Relaxed structures from a DFT study of a free-standing (101) film of 3 cation layers cut from tetragonal (P42/nmc) HfO2; indexed on a 3.6 × 3.6 × 5.2 Å cell, bare

They can include metastable forms, forms that only their symmetry keeps from distorting, and reference structures, such as a clean host or a free molecule. Many lattices were held, and may come from another functional. Learned potentials proposed many of the starting structures, and made any amorphous part.

A film (12 Hf and 24 O atoms), relaxed in r2SCAN+rVV10:
36
Lattice="7.1306 0 0 3.5653 6.2695 0 0 0 22" pbc="T T F"
O 10.079 6.1 7.002
O 5.31 4.103 7.251
O 9.004 3.506 7.409
O 3.44 0.206 7.459
Hf 7.142 4.331 7.974
Hf 5.341 0.986 8.115
O 7.044 2.179 8.122
Hf 3.579 4.583 8.101
Hf 1.926 1.549 8.21
O 3.79 2.386 8.748
O 8.78 5.496 9.129
O 4.809 6.069 9.137
O 6.619 4.094 9.934
O 1.757 2.155 10.216
O 5.587 1.49 10.34
O 3.491 4.383 10.461
Hf 3.747 2.368 10.877
Hf 5.388 5.413 10.981
O 3.532 0.24 11.113
Hf 9.077 5.731 11.137
Hf 7.172 2.543 11.197
O 0.248 0.384 11.742
O 5.294 3.508 12.016
O 8.369 4.065 12.113
O 3.046 2.209 12.845
O 5.354 0.132 13.231
O 7.056 2.36 13.35
O 5.578 5.739 13.252
Hf 0.257 0.351 13.816
Hf 8.852 3.451 14.011
Hf 5.509 3.69 14.05
Hf 3.608 0.703 14.094
O 3.496 4.6 14.392
O 7.263 4.561 14.797
O 1.716 1.499 14.911
O 4.744 2.091 14.998
